Calculated properties

[r2SCAN+rVV10] F₆FeZr in Fm3̄m, No. 225, neutral Zr monovacancy, 32-atom supercell (remark: doubtful: the smearing may have much effect on the result): net spin magnetisation per cell = 19.41 Bohr magnetons
[N12] B₂Ga₂InSb₅ in Cm, No. 8, neutral Sb-on-B antisite defect (site 2 of 2), 30-atom supercell: N(E) within ~0.4 eV of EF = 0.184 states/eV per atom
[DFT (PBEsol)] Ir₃Ni in P4/mmm, No. 123, Pt atom occupying a Ni lattice site, site fraction 1/8: N(E) within ~0.4 eV of EF = 1.158 states/eV per atom
[DFT-LDA] SSe₇Ta₂W₂ in P3m1, No. 156: N(E) within ~0.4 eV of EF = 0.369 states/eV per atom
[HSEsol] Te₁₂Ti₃Zr in Cm, No. 8: N(E) within ~0.4 eV of EF = 0.241 states/eV per atom
[DFT (PBEsol)] La₆PtS₂Se₃ in P1̄, No. 2, neutral C in an interstitial position, 36-atom simulation cell, with respect to the elemental phases: ΔEf = 2.29 eV
[BEEF-vdW] BrCoTe in Pmmn, No. 59, neutral Te-on-Co antisite defect, 24-atom simulation cell, with respect to the elemental phases (remark: doubtful: it includes the strain energy of another functional's geometry): ΔEf = 1.34 eV
[r2SCAN meta-GGA] AlCuV in I4mm, No. 107, neutral vanadium-on-Al antisite defect, 27-atom supercell: average outward movement of the atoms coordinating the defect site = -0.011 Å, maximum atomic displacement in the host lattice = 0.101 Å